Crystal  Symmetry  Case  Method  Remark  Result  experiment
ordered Mg$_{0.8}$Zn$_{0.2}$Se(100)  I$\bar{4}$m2, #119  t$_{film}$ = 6.2 Å  r2SCAN  -  CBM depth below vacuum 3.26 eV  -
Cu4 Mn1 Se4  I$\bar{4}$2m, #121  -  TM  doubtful: it includes the strain energy of another functional's geometry  formation energy from the elements -0.14 eV atom⁻¹  -
α-TeVO$_4$(001)  -  t$_{film}$ = 6.0 Å  HSE12  -  CBM depth below vacuum 3.22 eV  -
Cs1 Te5 Ti1 U1  Pmma, #51  neutral vacancy on the cesium sublattice, supercell size: 32 atoms  r2SCAN  -  electronic DOS in a window of about ±0.4 eV centered on the Fermi energy 0.520 states/eV per atom; spin polarisation of the electronic states near the Fermi level 43.71 %; total spin moment per cell 9.426 Bohr magnetons; largest local spin magnetic moment μ$_{spin}$ 2.104 Bohr magnetons  -
Ge1 Ni1 Sr2  R3m, #160  neutral vacancy on the strontium sublattice (site 1 of 2), pure-element reservoirs, 28-atom supercell  HSE06  doubtful: it includes the strain energy of another functional's geometry  E$_f$ 2.23 eV  -
CuCdAlTe3  Cm  (010) surface, 4.3 Å film  HSE06  -  surface energy γ 0.24 J m⁻²  -
Al1 Co2 Zr2(010)  Immm, #71  t$_{film}$ = 13.0 Å  HISS  -  electronic DOS in a window of about ±0.2 eV centered on the Fermi energy 0.444 states/eV per atom  -
GeSbTe3  P21/m  -  rev-vdW-DF2  -  formation energy from the elements -0.07 eV atom⁻¹  -
Mo1 N3 W2  C2, #5  neutral vacancy on the nitrogen sublattice, pure-element reservoirs, 36-atom supercell  PBEsol  -  E$_f$ 0.31 eV  -
Au1 Sb1 Sn2  R3m, #160  neutral vacancy on the gold sublattice, supercell size: 28 atoms  PBEsol  -  electronic DOS in a window of about ±0.4 eV centered on the Fermi energy 0.506 states/eV per atom  -
Al4 B1 Ga1 P6  P1, #1  lead-on-aluminum substitution (site 2 of 4), site fraction 1/8  HSE06  -  computed largest energy gap near the Fermi level 0.802 eV; computed electronic gap between occupied and empty levels 0.000 eV  -
Fe4 Ni3 Pt1(11$\bar{2}$0)  R3m, #160  t$_{film}$ = 3.8 Å  PBEsol  doubtful  spin polarisation of the electronic states near the Fermi level -58.70 %  -
PtAs  P-3m1  neutral Pt vacancy, 36-atom cell  r2SCAN+SOC  -  electronic DOS in a window of about ±0.4 eV centered on the Fermi energy 0.402 states/eV per atom  -
Au5 Sn1  R32, #155  nickel-on-tin substitution, site fraction 1/4  r2SCAN  -  cell parameter a 5.061 angstrom; unit-cell edge length c 14.55 angstrom; doped-site bond distance d$_{avg}$, averaged over the 12 nearest neighbours 2.852 angstrom; atomic volume change ΔΩ/Ω$_0$ -2.443 %  -
Cu1 Ni4 Se8(001)  F$\bar{4}$3m, #216  t$_{film}$ = 14.8 Å  LDA  -  electron work function 5.34 eV  -
ScHf2Zr4Ti  P4/mmm  Mg substituting for Ti, 1 in 4  PBEsol  -  cell parameter a 4.415 angstrom; unit-cell edge length c 8.830 angstrom; doped-site bond distance d$_{avg}$, averaged over the 12 nearest neighbours 3.141 angstrom; atomic volume change ΔΩ/Ω$_0$ 0.631 %  -
Ge1 Ta1  F$\bar{4}$3m, #216  -  HSE06  -  electronic DOS in a window of about ±0.4 eV centered on the Fermi energy 0.542 states/eV per atom  -
indium monobismuthide  I4/m, #87  neutral hydrogen in an interstitial position, supercell size: 24 atoms  HSE06  -  electronic DOS in a window of about ±0.4 eV centered on the Fermi energy 0.424 states/eV per atom  -
Ga2 In1 P2 Sb1  Imm2, #44  -  PBEsol  -  modulus of rigidity (Hill average) 33.83 GPa; Young's modulus (Voigt–Reuss–Hill average) 86.46 GPa; polycrystalline Poisson's ratio ν (Hill average) 0.278; empirically estimated Vickers hardness 5.109 GPa; aggregate compressional wave velocity V$_P$ 4.705 km s⁻¹; aggregate shear-wave velocity V$_S$ 2.610 km s⁻¹  -
Al2SbBi  I-42d  -  LDA  doubtful: it includes the strain energy of another functional's geometry  formation energy from the elements -0.04 eV atom⁻¹  -
Al1 Pd1 Pt2  P4/mbm, #127  iridium-on-platinum substitution, site fraction 1/16  PBEsol  -  electronic DOS in a window of about ±0.4 eV centered on the Fermi energy 0.566 states/eV per atom  -
Bi1 Lu2 O2(101)  I4/mmm, #139  t$_{film}$ = 10.9 Å  PBEsol  -  computed electronic band gap 0.00 eV  bulk Bi1 Lu2 O2 (ThCr2Si2 type, I4/mmm): band gap = 0 eV (a metal, no gap)
MoSi2-type Au2Al  I4/mmm  (101) surface, 12.4 Å film  HISS  -  computed electronic band gap 0.00 eV  bulk Au2Al (phase not stated): band gap = 0 eV (metallic, no gap)
Mg2 Pt1 Sr1(001)  Cmcm, #63  t$_{film}$ = 4.1 Å  PBEsol  -  surface energy γ 0.80 J m⁻²  -
Fe1 Rh1 Ti4(101)  P4/mmm, #123  t$_{film}$ = 8.6 Å  r2SCAN+rVV10  -  electron work function 3.38 eV  -
Mg3 Sn1 Zn2(110)  P4/mmm, #123  t$_{film}$ = 9.4 Å  r2SCAN+SOC  -  electron work function 3.75 eV  -
Ag2 Al3 Ca2  C2/m, #12  zinc-on-silver substitution, site fraction 1/12  PBEsol  -  electronic DOS in a window of about ±0.4 eV centered on the Fermi energy 0.483 states/eV per atom  -
Mo1 Si4 Ti1 W2  Pmm2, #25  indium-on-silicon substitution (next to 4 Mo, 6 Si and 2 W), site fraction 1/16  r2SCAN  -  cell parameter a 3.142 angstrom; b lattice parameter 7.540 angstrom; doped-site bond distance d$_{avg}$, averaged over the 12 nearest neighbours 2.877 angstrom; atomic volume change ΔΩ/Ω$_0$ 0.890 %  -
Li1 O6 Sc2 Ta1  R3, #146  neutral vacancy on the scandium sublattice (site 2 of 2), supercell size: 70 atoms  optB86b-vdW  -  total spin moment per cell 3 Bohr magnetons; largest local spin magnetic moment μ$_{spin}$ 0.597 Bohr magnetons  -
Ga3 V5  I$\bar{4}$m2, #119  neutral vacancy on the gallium sublattice (next to 2 Ga and 10 V), supercell size: 32 atoms  r2SCAN  -  electronic DOS in a window of about ±0.4 eV centered on the Fermi energy 0.741 states/eV per atom  -
Al2 B2 Fe3(110)  Cmmm, #65  t$_{film}$ = 14.2 Å  PBEsol  -  surface energy γ 3.20 J m⁻²  -
Al3 Fe1 Zr2  R$\bar{3}$m, #166  scandium-on-zirconium substitution, site fraction 1/8  BEEF-vdW  -  electronic DOS in a window of about ±0.4 eV centered on the Fermi energy 0.908 states/eV per atom; spin polarisation of the electronic states near the Fermi level -8.18 %; total spin moment per cell 6.017 Bohr magnetons; largest local spin magnetic moment μ$_{spin}$ 2.005 Bohr magnetons  -